Simulation summary

Task: estimate the r2SCAN meta-GGA result for CuRhF6 (space group P312).
Answer: net magnetization 0.00 Bohr magnetons per atom

Q: What does r2SCAN+rVV10 give for Tl$_2$CsBrF$_2$ (space group P6$_3$/mmc)?
A: The net magnetization is 0.00 Bohr magnetons per atom.

Q: What does DFT (PBE) give for Cu$_7$Gd$_2$ (space group Cmcm)?
A: The net magnetization is 0.00 Bohr magnetons per atom.

Q: What does r2SCAN+rVV10 give for MnGa2 (space group I4/mmm) (remark: the magnetic order is undecided)?
A: The net magnetization is 0.34 Bohr magnetons per atom.

Task: estimate the r2SCAN meta-GGA result for Ag$_4$NaF$_5$ (space group I4/m).
Answer: net magnetization 0.00 Bohr magnetons per atom

Q: What does DFT (PBE) give for Th$_2$YHO$_5$ (space group P3m1)?
A: The net magnetization is 0.00 Bohr magnetons per atom.

Q: What does HSEsol give for BaGa2SiTe6 (space group P1)?
A: The net magnetization is 0.00 Bohr magnetons per atom.

Q: What does r2SCAN+rVV10 give for Cs$_3$SbS$_2$F$_4$ (space group P3m1)?
A: The net magnetization is 0.00 Bohr magnetons per atom.

Q: What does r2SCAN+rVV10 give for NbBa$_2$TlO$_6$ (space group R-3)?
A: The net magnetization is 0.00 Bohr magnetons per atom.

Task: estimate the r2SCAN meta-GGA result for CoKF$_4$ (space group Cmc2$_1$).
Answer: net magnetization 0.00 Bohr magnetons per atom

Q: What does HSEsol give for InLi$_5$Te$_4$ (space group I-42m)?
A: The net magnetization is 0.00 Bohr magnetons per atom.

Task: estimate the r2SCANh result for PbFCl-type EuOCl (space group P4/nmm).
Answer: net magnetization 2.00 Bohr magnetons per atom

Q: What does r2SCAN meta-GGA give for Al$_2$Ti$_5$ (space group Cmmm)?
A: The net magnetization is 0.00 Bohr magnetons per atom.

Q: What does r2SCAN meta-GGA give for FeSiS$_3$ (space group R3c)?
A: The net magnetization is 0.00 Bohr magnetons per atom.

Task: estimate the r2SCAN meta-GGA result for Ag$_2$NaF$_6$ (space group P1).
Answer: net magnetization 0.05 Bohr magnetons per atom

Task: estimate the r2SCAN meta-GGA result for Al$_2$Rh (space group Fm-3m).
Answer: net magnetization 0.00 Bohr magnetons per atom